Calculated properties

HSE06@PBE gives monoclinic Na2CO3 (biaxial ε∥ = +3%, (001) plane) a theoretical Eg^dir of 5.929 eV.
DFT-LDA gives PtIrMo4Nb2 (Pm) (under uniaxial strain of -0.8% in the [010] direction) an average DOS within approximately ±0.2 eV of the Fermi level of 1.116 states/eV per atom, an E_strain of 1.366 meV/atom and a uniaxial stress (+ tensile, − compressive) of -3.572 GPa.
DFT (PBEsol) predicts that GeSi7 (R3m) has a cell length a of 3.863 Å, a unit cell dimension c of 37.81 Å, a D_calc of 2.745 g/cm^3, a mean nearest-neighbour distance of 2.356 Å, a shortest Si–X distance (X in the first shell) of 2.348 Å and a longest Si–X distance (X = first-shell neighbor) of 2.400 Å.
HSE06@PBE gives CdHgZn2S4 (Cm) (-3% biaxial strain in the (100) plane, other dimensions held) a theoretical band gap Eg of 1.96 eV.